Calculated properties

Calculations on the V-Pd-Ni-Ag compound V<sub>6</sub>Pd<sub>3</sub>NiAg<sub>2</sub> in C2/m with DFT (LDA) (remark: doubtful: it includes the strain energy of another functional's geometry) yield an energy of mixing from V2PdAg and V2PdNi in the P4/mmm structure of 8.566 meV/atom.